amorphous InGaZnO4 generated with a cooling rate of 270 K/ps, O atom (bonded to 2 In and 2 Ga; 3.30 Å from the defect) at an O vacancy holding one H (charge -1; as H on metal; the missing O was bonded to 2 In and 1 Zn; nearest metals In at 1.9 Å, In at 2.0 Å, In at 2.6 Å, Ga at 3.2 Å and Ga at 3.3 Å) by LAK on r2SCAN geometries (remark: such values missed their lab check; a learned potential made the glass; metals trap two of the electrons, and in HSE06 such forms are almost never as stable as charge +1; includes a lasting rearrangement of the glass) → quadrupole coupling C_Q of ¹⁷O 2.99 MHz